At the r²SCAN+rVV10, for the best-conducting or the mean polarisation level, Sc2Ni2In in P4/mbm (remark: above a zero of ε1 at 2.23 eV that is too damped to count) shows a lowest plasmon energy (best-conducting or mean polarization) of 13.66 eV.
According to r²SCAN, for the best-conducting or the mean polarisation, LiBa5Nb4O15 in R-3m has a lowest plasmon energy (best-conducting or mean polarization) of 0.74 eV.
At the r²SCAN+rVV10, for the best-conducting or the mean polarisation level, TlPr4Te3 in I4/mmm (remark: above a zero of ε1 at 0.72 eV that is too damped to count) shows a lowest plasmon energy (best-conducting or mean polarization) of 13.75 eV.
At the r²SCAN, for the best-conducting or the mean polarisation level, Zr4GeC3 in P6_3/mmc (remark: above a zero of ε1 at 0.83 eV that is too damped to count) shows a lowest plasmon energy (best-conducting or mean polarization) of 19.53 eV.
At the r²SCAN, for the best-conducting or the mean polarisation level, Cu7Zn9 in Pm-3m shows a lowest plasmon energy (best-conducting or mean polarization) of 2.24 eV.
At the r²SCAN+rVV10, for the best-conducting or the mean polarisation level, Sr2Y3Te6 in C2/m shows a lowest plasmon energy (best-conducting or mean polarization) of 1.00 eV.
According to r²SCAN, for the best-conducting or the mean polarisation, Ti2In2N in R-3m (remark: above a zero of ε1 at 2.03 eV that is too damped to count) has a lowest plasmon energy (best-conducting or mean polarization) of 13.84 eV.
According to r²SCAN+rVV10, for the best-conducting or the mean polarisation, Sc2Rh5P2 in P4/mmm (remark: above a zero of ε1 at 0.84 eV that is too damped to count) has a lowest plasmon energy (best-conducting or mean polarization) of 18.05 eV.
According to r²SCAN, for the best-conducting or the mean polarisation, Zr3Co8Cu in R3m (wavelength: 633, thickness: 10) (remark: above a zero of ε1 at 0.71 eV that is too damped to count) has a lowest plasmon energy (best-conducting or mean polarization) of 16.00 eV.
According to r²SCAN, for the best-conducting or the mean polarisation, Na2MgTl in F-43m (remark: above a zero of ε1 at 1.20 eV that is too damped to count) has a lowest plasmon energy (best-conducting or mean polarization) of 9.27 eV.
According to r²SCAN, for the best-conducting or the mean polarisation, Fe5GaAl4 in P4/mmm (remark: above a zero of ε1 at 0.36 eV that is too damped to count) has a lowest plasmon energy (best-conducting or mean polarization) of 17.80 eV.
According to r²SCAN, for the best-conducting or the mean polarisation, Er4SiTe3 in Cmmm (remark: above a zero of ε1 at 1.34 eV that is too damped to count) has a lowest plasmon energy (best-conducting or mean polarization) of 16.28 eV.